DFT results

| compound | space group | system | method | remark | static permittivity | measured |
|---|---|---|---|---|---|---|
| Ba₃Sr₃Te₂Se₄ | #5 | - | r²SCAN | - | 13.0 | - |
| Ag2TeS3 | Cc | - | PBEsol | doubtful | 18.0 | - |
| beta-tellurium trioxide | - | biaxially strained by +1.6% in the (10-10) plane, cell otherwise fixed | PBEsol | doubtful | 15.4 | - |
| ordered ZnS₀.₅Se₀.₂₅Te₀.₂₅ | #6 | - | r²SCAN | - | 9.4 | - |
| MgSnAsP | #24 | at the lattice parameters of MgGeAsP | PBEsol | doubtful | 12.6 | - |
| RbYIn₂F₆ | #146 | - | PBEsol | - | 12.9 | - |
| Na₂AcLaSe₄ | #10 | at the lattice parameters of Na₂AcYSe₄ | PBEsol | - | 13.7 | - |
| MgTiF6 | Fm-3m | - | r2SCAN+D3(BJ) | - | 5.9 | - |
| LiAl₂S₃I | #8 | - | PBEsol | - | 6.9 | - |
| SrIn2S2Se2 | Cccm | - | PBEsol | - | 11.4 | - |
| SrNa₆F₈ | #148 | at the lattice parameters of SrAg₆F₈ | r²SCAN | - | 7.6 | - |
| Fr₂NbSeCl₅ | #107 | [001] axis strained uniaxially by +1.5% | PBEsol | - | 7.3 | - |
| NaGeCl₃ | #161 | ε_biax = +0.75% in the (0001) plane | r²SCAN | - | 4.7 | - |
| RaSrPd₂O₆ | #156 | - | PBEsol | - | 16.1 | - |
| K₂LaBiTe₄ | #10 | - | PBEsol | - | 20.9 | - |
| lithium metavanadate | #8 | - | r²SCAN | - | 5.3 | LiVO3 (C2/c): static permittivity = 20 (single crystal, along Z) |